Computed values

| compound | symmetry | case | theory | result |
|---|---|---|---|---|
| rhombohedral CdSnO3 | - | +3% biaxial strain in the (10-10) plane, other dimensions held | PBEsol | energy relative to the unstrained structure 20.12 meV/atom; avg. in-plane stress (+ = tension) 8.025 GPa |
| tetra-auricupride (AuCu) | - | -0.5% biaxial strain in the (001) plane | PET-OMat-S (machine-learned potential) | energy relative to the unstrained structure 0.103 meV/atom; avg. in-plane stress (+ = tension) -0.230 GPa |
| VWO5 | No. 107 | - | PBEsol | average DOS within approximately ±0.2 eV of the Fermi level 0.293 states/eV per atom |
| GaSi2VO8 | No. 119 | - | RPBE | formation energy from the elements -1.98 eV/atom |